Simulation summary

Crystal, Symmetry, System, Functional, Remark, Result
B2 YIn, Pm-3m, -, linear response in r2SCAN, -, "electron-phonon coupling λ in r2SCAN, with any correction for spin-orbit coupling 0.26"
Ag3Cd2, Fdd2, -, r2SCAN, -, formation energy -0.1 eV/atom
Ba2 I1 In1 O3, "P4/nmm, tetragonal", -, Boltzmann equation in r2SCAN+rVV10, -, "share of the lattice thermal conductivity that is tunnelling between modes at 300 K by the Boltzmann equation in r2SCAN 12.45 %; mean width of the phonons, as a share of their frequency, at 300 K by the Boltzmann equation in r2SCAN 5.04 %; mean lattice thermal conductivity at 300 K by the Boltzmann equation in r2SCAN 1.81 W/(m K)"
Na3Zn2SbO6, C2/m, -, r2SCAN, -, lattice thermal conductivity along a at 300 K by the Boltzmann equation in r2SCAN 5.71 W/(m K); lattice thermal conductivity along b at 300 K by the Boltzmann equation in r2SCAN 5.51 W/(m K); lattice thermal conductivity along c at 300 K by the Boltzmann equation in r2SCAN 4.15 W/(m K); free path beyond which half of the heat is carried at 300 K by the Boltzmann equation in r2SCAN 23.4 nm; mean lattice thermal conductivity with one isotope of each element at 300 K by the Boltzmann equation in r2SCAN 5.12 W/(m K); share of the heat-carrying phonons' scattering that is by four-phonon collisions at 300 K by the Boltzmann equation in r2SCAN 8.7 %
Mn1 O3 Te1, "Pnma, orthorhombic", -, Boltzmann equation in r2SCAN+U, -, "share of the lattice thermal conductivity that is tunnelling between modes at 300 K by the Boltzmann equation in r2SCAN+U 19.00 %; mean width of the phonons, as a share of their frequency, at 300 K by the Boltzmann equation in r2SCAN+U 4.30 %"
Al2 In1 Sb3, "Cc, monoclinic", -, r2SCANh, -, calculated band gap 1.8 eV
Fe1 Ge2 Li1 O6, "C2/c, monoclinic", -, "r2SCAN+U, with HSE06's ε∞", -, "highest vibration at Γ, with the longitudinal shift 909 cm⁻¹"
B2 Dy1 Fe2, "Fddd, orthorhombic", "double counting: fixed, bands: r2scan, kelvin: 600, wavelength: 5000", r2SCAN+DMFT at 600 K with a fixed double counting, 4f levels left out, "paramagnet's gap in DMFT's optics 0.0 eV; reflectance at 5000 nm by DMFT 81 %; absorption coefficient at 5000 nm by DMFT 24.1 per μm; weight of the conductivity under 0.5 eV by DMFT, as a share of the bands' 100 %; solar absorptance of a flat surface by DMFT 46.9 %; daylight transmittance of a metal's 10 nm film by DMFT 29 %"
Cu4 Si4 Y3, "Immm, orthorhombic", -, r2SCAN+rVV10, -, formation energy -0.7 eV/atom
Ag1 Ga1 Mg1 Te3 (011) surface, "C2221, orthorhombic", -, r2SCAN+rVV10, -, ionization potential 5.6 eV
Au1 K3 Sn4, "Pmmn, orthorhombic", -, r2SCAN+rVV10, -, magnetic moment 0.0 μB/atom
Ag1 Ga1 S3 Zn1, "Cm, monoclinic", -, TASK, -, calculated excess of the least direct gap over the band gap in TASK 0.05 eV